Calculated properties

Calculations on Ag$_{4}$AlCa$_{5}$ (space group P4/mmm, no. 123) with GGA-PBEsol yield a lowest optical phonon at the zone centre (negative if imaginary) of 44.06 cm⁻¹.

With SevenNet-l3i5 (machine-learned potential), we obtain for CoCs$_{2}$F$_{6}$Li (space group P$\bar{3}$m1, no. 164) a lowest optical phonon at the zone centre (negative if imaginary) of 37.51 cm⁻¹.

With PET-OMat-S (machine-learned potential), we obtain for As$_{3}$PSn$_{2}$Zn$_{2}$ (space group C2, no. 5) a lowest optical phonon at the zone centre (negative if imaginary) of 62.78 cm⁻¹.

Calculations on Cd$_{3}$MgPo$_{4}$ (space group P$\bar{4}$3m, no. 215) with GGA-PBEsol yield a lowest optical phonon at the zone centre (negative if imaginary) of 20.77 cm⁻¹.

With SevenNet-l3i5 (machine-learned potential), we obtain for NiPdSb$_{4}$ (space group P4/mmm, no. 123) a lowest optical phonon at the zone centre (negative if imaginary) of -63.84 cm⁻¹.

Calculations on Hf$_{3}$O$_{8}$Zr (space group P$\bar{4}$m2, no. 115) (-1% isotropic strain within the (110) plane) with GGA-PBEsol yield a lowest optical phonon at the zone centre (negative if imaginary) of 47.38 cm⁻¹, a mean electronic relative permittivity of 5.273 and a long-wavelength refractive index (mean over directions) of 2.296.

With HSE, we obtain for SiTaTi (space group P4/nmm, no. 129) a lowest optical phonon at the zone centre (negative if imaginary) of 137.8 cm⁻¹.

Calculations on AlNiRh (space group P3m1, no. 156) with PET-OMat-S (machine-learned potential) yield a lowest optical phonon at the zone centre (negative if imaginary) of 68.85 cm⁻¹.

Calculations on Ni$_{2}$TaW$_{5}$ (space group P$\bar{4}$m2, no. 115) with EAM (force field) yield a lowest optical phonon at the zone centre (negative if imaginary) of 95.84 cm⁻¹.

With PET-OMat-S+D3(BJ) (machine-learned potential), we obtain for C$_{10}$H$_{18}$Br$_{2}$N$_{4}$S$_{2}$Sn (space group P$\bar{1}$, no. 2) a lowest optical phonon at the zone centre (negative if imaginary) of 33.41 cm⁻¹.

Calculations on N$_{8}$Ti$_{3}$Y$_{5}$ (space group R$\bar{3}$m, no. 166) with PET-MAD-S 1.6 (machine-learned potential) yield a lowest optical phonon at the zone centre (negative if imaginary) of 85.65 cm⁻¹.

With PET-OMat-S (machine-learned potential), we obtain for GaPdRhTi (space group F$\bar{4}$3m, no. 216) a lowest optical phonon at the zone centre (negative if imaginary) of 81.47 cm⁻¹.

With PET-OMat-S (machine-learned potential), we obtain for FeV$_{5}$ (space group Cmmm, no. 65) a lowest optical phonon at the zone centre (negative if imaginary) of 142.3 cm⁻¹.

Calculations on C$_{5}$H$_{8}$Cl$_{8}$V$_{2}$O$_{5}$ (space group P2$_{1}$/c, no. 14) with rVV10 yield a lowest optical phonon at the zone centre (negative if imaginary) of 24.46 cm⁻¹.

With r²SCAN+D3(BJ), we obtain for C$_{4}$H$_{10}$O (space group P1, no. 1) (pressurized to 6 GPa) a lowest optical phonon at the zone centre (negative if imaginary) of 103.7 cm⁻¹.

With LDA, we obtain for Ti6RuPd (space group Pm-3) a lowest optical phonon at the zone centre (negative if imaginary) of 37.63 cm⁻¹.